- La2O3(0001) (hexagonal, hydroxylated, 10.0 OH/nm²), Zr atom (in C4H13N2OZr; bonded to 2 N and O, and to 3 O of the surface) of the adsorbed product of the step O-Zr(NMe2)3* + H2O → O-Zr(NMe2)2(OH)* + HNMe2 (earlier: Zr(NMe2)4 binds at O-H and loses NMe2 as HNMe2), coverage 0.83 per nm²: r2SCAN ΔSCF on r2SCAN+rVV10 geometries (remark: not checked against measurements; one of several forms of this termination; the surface is metastable, as it has a lower form; the product may have lower forms; a little less sure, as it converged slowly; less sure for a transition metal in a compound) core-level Zr 3d5/2 binding-energy shift (relative to Zr bonded to 4 N in gaseous Zr(NMe2)4) -1.04 eV, final-state (screening) part of the Zr 3d5/2 shift (relative to Zr bonded to 4 N in gaseous Zr(NMe2)4) -0.60 eV
- clean monoclinic ZrO2(-111) slab, surface Zr atom (bonded to 6 O, and to S of the adsorbate; 1.1 Å below the adsorbate-free surface's top heavy atom) beside intact adsorbed H2S, coverage 0.75 per nm²: r2SCAN ΔSCF on r2SCAN+rVV10 geometries (remark: its lab check passed, but had no case like this; at best metastable, as a reacted form is lower; less sure for a transition metal in a compound) core-level Zr 3d5/2 binding-energy shift (relative to the substrate's own line) 0.15 eV, initial-state part of the Zr 3d5/2 shift (relative to the substrate's own line) 0.16 eV, final-state (screening) part of the Zr 3d5/2 shift (relative to the substrate's own line) -0.01 eV